compound & space group & functional & result \\
\hline
BC8N & R3m & DFT (PBE) & bulk elastic modulus 415 GPa \\
hexagonal NbTa$_2$N$_3$ & P-6m2 & DFT (r2SCAN) & volumetric mass density 12.73 g/cm3; signed distance to the hull of all other phases (positive above) 21 meV/atom; cohesive energy E$_c$ 7.46 eV per atom; DOS at E$_F$ 0.04 per eV per atom \\
cubic BiCaK & F-43m & DFT (r2SCAN) & average volume per atom 37.6 A^3/atom \\
KLuF4 & Pmn21 & DFT (r2SCAN) & E$_{form}$ -3.92 eV per atom \\
rhombohedral K$_3$SbSe$_3$ & R3m & hybrid DFT (HSE06) & calculated min. direct gap 2.99 eV; volumetric mass density 3.24 g/cm3; signed distance to the hull of all other phases (positive above) 57 meV/atom \\
monoclinic Ga$_9$Ir$_2$Np$_3$ & C2/m & DFT (r2SCAN) & largest local moment 3.69 Bohr magnetons; J$_s$ 0.00 T; abs((N_↑ − N_↓)/(N_↑ + N_↓)) at E$_F$ 0.0 %; energy of the lowest non-ferromagnetic order relative to the ferromagnetic state -13 meV per magnetic atom \\
rhombohedral Cd$_3$Zn$_3$B$_4$O$_{12}$ & R3 & r²SCANh & average volume per atom 11.4 A^3/atom \\
tetragonal In$_2$Au$_4$Sm & I4/mmm & DFT (r2SCAN) & average volume per atom 20.5 A^3/atom \\